{"formula": "NiWS3Se", "sg": "#156", "case": "at 3 GPa", "xc": "GGA-PBE", "density of states within about 0.2 eV of the Fermi level [states/eV per atom]": 0.413}